{"compound": "L12 Pd₃Sc", "method": "LAK", "remark": "not checked against measurements", "product ρλ of resistivity and mean free path (constant mean free path) [×10⁻¹⁶ Ω m²]": 13.6}
{"compound": "the gas-phase reaction TeH(OMe) → Te + MeOH", "method": "transition-state theory on ωB97M(2)//PBE0-D3(BJ)", "remark": "not checked against measurements; the products need a change of spin", "log10 of the high-pressure rate constant in s⁻¹ (200 °C)": -4.9, "log10 of the high-pressure rate constant in s⁻¹ (300 °C)": -1.8, "log10 of the high-pressure rate constant in s⁻¹ (400 °C)": 0.4}
{"compound": "amorphous SiO2 with 4.1 OH per nm²", "system": "reaction O-[C4H12NSi]* + HfCpCl3 → O-Hf(C5H5)Cl2* + [C4H12NSi]Cl (HfCpCl3 = trichloro(cyclopentadienyl)hafnium) at a full inhibitor layer of bis(dimethylamino)dimethylsilane (bound by SiMe2(NMe2)2 + H* → SiC4H12N* + C2H7N; 2.1 per nm²), 1.45 nm² cell, gas at 10 Pa", "method": "transition-state theory on r2SCAN+rVV10", "remark": "not checked against measurements; one patch of a glass that a learned potential made; the slab has a lower form; with estimated vibrations", "log10 of the net rate per site in s⁻¹, ignoring competing reactions (150 °C)": -21.7, "log10 of the net rate per site in s⁻¹, ignoring competing reactions (250 °C)": -18.0, "log10 of the net rate per site in s⁻¹, ignoring competing reactions (350 °C)": -15.6}
{"compound": "gaseous Mg(O2CH)2⁺", "system": "doublet, rearranged, cation of: bis(formato)magnesium", "method": "ωB97X-D3(BJ)", "Hirshfeld charge on the Mg atom [e]": 0.92, "Hirshfeld spin population on the Mg atom": 0.00}
{"compound": "a-InZnO (In:Zn = 1:3)", "system": "Zn atom (bonded to 4 O; to 5 O without the defect; 3.18 Å from the defect) at interstitial H (charge -1; as H on metal; nearest metals Zn at 1.6 Å, Zn at 1.9 Å, In at 2.7 Å, Zn at 2.9 Å and Zn at 2.9 Å)", "method": "r²SCAN", "remark": "such values missed their lab check; a learned potential made the glass; usually not the lowest form at this charge; includes a lasting rearrangement of the glass", "quadrupole coupling C_Q of ⁶⁷Zn [MHz]": 17.9, "field-gradient asymmetry η": 0.31}
{"compound": "monoclinic ZrO₂, space group P21/c, with Ba on 3.12% and Ta on 6.25% of cation sites", "system": "unstressed, disorder represented by a single Zr₂₉Ta₂BaO₆₄ quasirandom cell", "method": "r2SCAN+rVV10", "effective coordination number of O": 3.3, "mean bond length of O [Å]": 2.137}
{"compound": "InGaZnO₄ with an amorphous structure", "system": "H atom (neighbours Ga at 1.66 Å (which has 3 O), Zn at 1.96 Å (2 O), Zn at 2.04 Å (4 O); nearest O at 2.66 and 2.67 Å) at an O vacancy holding one H (charge 0; as H on metal; the missing O was bonded to 1 Ga and 2 Zn; nearest metals Zn at 1.9 Å, Ga at 1.9 Å, Zn at 2.2 Å, Ga at 2.8 Å and Zn at 2.9 Å)", "method": "HSE06 on r2SCAN geometries", "remark": "a learned potential made the glass; the structure isn't a minimum in HSE06; this form is never the stable one in HSE06", "net s spin on the atom (in its PAW sphere) [electrons]": 0.012}
{"compound": "B2 RuGa", "space_group": "Pm-3m", "system": "r2SCAN structure", "method": "r2SCAN with spin–orbit coupling", "product ρλ of resistivity and mean free path (constant mean free path) [×10⁻¹⁶ Ω m²]": 5.92}
{"compound": "Σ13 (431)[-111] symmetric tilt grain boundary in diamond-cubic Ge", "method": "r²SCAN", "remark": "not checked against measurements", "grain boundary energy [J/m²]": 0.510, "excess volume per area [Å]": 0.07}
{"compound": "one Fe atom on free-standing monolayer h-BN with a single B vacancy whose 3 rim atoms are replaced by O", "method": "HSE06+rVV10 on r2SCAN+rVV10 geometries", "remark": "the same calculation in r2SCAN+rVV10 missed its lab check", "binding energy (at its deepest site, against the free atom, positive if bound) [eV]": 0.32, "energy relative to the free atom (at the transition state for passing through) [eV]": 2.35, "energy relative to an adatom on the pristine sheet (at its deepest site) [eV]": -0.33, "energy relative to an adatom on the pristine sheet (at the transition state for passing through) [eV]": 2.35}
{"compound": "sphalerite-type AlN with Nd occupying 25% of the cation sublattice", "system": "unstressed, disorder represented by a single Al₃₆Nd₁₂N₄₈ quasirandom cell", "method": "r²SCAN", "remark": "not checked against measurements", "lattice constant a [Å]": 4.636}
{"compound": "P substituting on the Mo site at the (211) twin interface in C11b-type MoSi₂", "system": "substitutional at the most compressed Mo site, one solute per 0.85 nm²", "method": "r²SCAN", "remark": "not checked against measurements; the solute relaxes over 1 Å off that site", "segregation energy from a substitutional site in bulk MoSi2 (negative if bound) [eV]": -1.67}
{"compound": "K at an Ru site in a-Ru₅₀Ta₅₀", "system": "site-averaged", "method": "PBEsol on r2SCAN geometries", "remark": "not checked against measurements; a learned potential made the glass; only 2 sites gave a value", "substitution energy (against bulk K and bulk Ru) [eV]": 5.94}
{"compound": "GaEt3 adsorbed on bare β-Ga2O3(010)", "system": "coverage 0.73 per nm², intact", "method": "r2SCAN+rVV10", "remark": "not checked against measurements; the surface is metastable, as it has a lower form; at best metastable, as a reacted form is lower in r2SCAN+rVV10", "adsorption energy (negative if bound) [eV]": -2.25}
{"compound": "unimolecular decomposition of the isolated MoO(NH₂)₂ cation to MoO(NH₂) + NH₂⁺", "method": "ωB97M-V//ωB97X-D3(BJ)", "remark": "not checked against measurements", "dissociation energy at 0 K [eV]": 7.67}
{"compound": "bare W(110) surface", "system": "reaction [C4H10O3P]H* + Mo(NtBu)2(NMe2)2 → [C4H10O3P]Mo(NtBu)2(NMe2)* + HNMe2 (Mo(NtBu)2(NMe2)2 = bis(tert-butylimido)bis(dimethylamido)molybdenum) at a full inhibitor layer of butylphosphonic acid (bound by BuPO3H2 → PC4H10O3* + ½ H2; 5.4 per nm²), less one molecule per cell,, 1.48 nm² of surface per supercell", "method": "optB88-vdW//r2SCAN+rVV10", "remark": "not checked against measurements; from a constrained structure, not a true saddle; other bonds change too; the reference layer relaxed to a lower form; the top may be a constrained point on the way into the layer", "transition-state energy (relative to the separated reactants) [eV]": -0.14, "activation barrier (from the adsorbed state) [eV]": 0.79}
{"compound": "AsLa₅Pb₃", "space_group": "P6₃/mcm", "system": "r2SCAN-relaxed structure", "method": "r2SCAN with spin–orbit coupling", "remark": "its Fermi surface is small, so slight doping could change this greatly", "product ρλ of resistivity and mean free path (constant mean free path, along a) [×10⁻¹⁶ Ω m²]": 475, "product ρλ of resistivity and mean free path (constant mean free path, along c) [×10⁻¹⁶ Ω m²]": 357, "product ρλ of resistivity and mean free path (constant mean free path, from the conductivity's mean over directions) [×10⁻¹⁶ Ω m²]": 428}
{"compound": "isolated slab with 3 metal-atom layers built from bulk antipolar Pbca ZrO₂ in the (011) orientation", "system": "indices in the a, b, c = 10.1, 5.3, 5.1 Å setting, adsorbate-free", "method": "r2SCAN+rVV10", "remark": "not checked against measurements; the film left that phase as it relaxed, and what it became depends on the search", "mean bond length of O bound to 2 cations (at the surface) [Å]": 1.97, "mean Bader charge of O bound to 2 cations (at the surface) [e]": -1.23, "mean bond length of O bound to 3 cations (at the surface) [Å]": 2.17, "mean Bader charge of O bound to 3 cations (at the surface) [e]": -1.34}
{"compound": "splitting of AlH(CH₂CHCH₂)* into AlH* + CH₂CHCH₂* on the mixed aluminum/nickel-terminated NiAl(110) surface", "method": "optB88-vdW//rev-vdW-DF2", "remark": "this method puts whole depositions too far uphill", "reaction energy (each species adsorbed separately) [eV]": 0.36}
{"compound": "MoCl₅* → MoCl₄* + Cl* on Mo(110) already carrying 7.1 × 10¹⁴ CH₃/cm²", "system": "slab area 1.12 × 10⁻¹⁴ cm² per cell", "method": "RPBE//rev-vdW-DF2", "remark": "the layer rearranges into a higher form than its reference, and a lower one may exist", "energy of the transition state relative to the gas-phase reactant [eV]": 1.53}
{"compound": "AlB2-type ScB2", "space_group": "P6/mmm", "system": "r2SCAN structure", "method": "r2SCAN + Boltzmann transport with a constant mean free path", "remark": "this method missed its lab check; a component's sign depends on the scattering that is assumed; the bands' parts of the mean Hall coefficient nearly cancel, so unequal scattering could change even its sign", "ordinary weak-field Hall coefficient at 295 K (negative if electron-like) (field along a) [×10⁻¹⁰ m³/C]": 0.429, "ordinary weak-field Hall coefficient at 295 K (negative if electron-like) (field along c) [×10⁻¹⁰ m³/C]": -0.503, "ordinary weak-field Hall coefficient at 295 K (negative if electron-like) (averaged over directions) [×10⁻¹⁰ m³/C]": 0.118}
{"compound": "TiO₂ with a rutile-type crystal structure", "system": "(110) film strained 50% of the way to the lattice of RhO2, space group Ima2, the ideal rutile cell's axes a ≤ b, single domain at 0 K and fixed strain", "method": "r2SCAN+rVV10 with PBEsol's Born charges and ε∞", "remark": "this method missed its lab check; functionals disagree on how polar it is; undoped rutile TiO2 comes out much too soft", "lowest principal static permittivity": 263, "middle principal static permittivity": 300, "highest principal static permittivity": 5890}
{"compound": "GaHF⁺ + H + 2e⁻ channel in electron ionization of gaseous GaH₂F", "method": "CCSD(T)//ωB97X-D3(BJ)", "remark": "not checked against measurements", "thermochemical threshold energy at 0 K [eV]": 11.30}
{"compound": "gaseous GeCl3(OAc)", "system": "name: (acetato)trichlorogermane", "method": "PBE0-D3(BJ)//ωB97X-D3(BJ)", "remark": "not checked against measurements", "vertical ionization energy [eV]": 10.56, "adiabatic ionization energy [eV]": 9.85, "vertical electron affinity [eV]": 0.39, "adiabatic electron affinity [eV]": 1.89, "anion vertical detachment energy [eV]": 3.59}